Simulation summary

compound, case, functional, remark, closest bonding distance of adsorbate Cl to surface Si [angstrom], maximum change in Cl–H bond length upon adsorption [angstrom]
clean p(2×2) Si(100) with tilted (buckled) surface dimers and adsorbed HCl, "coverage 0.85 per nm², intact", r2SCAN+rVV10, "at best metastable, as a reacted form is lower in r2SCAN+rVV10", 2.74, 0.043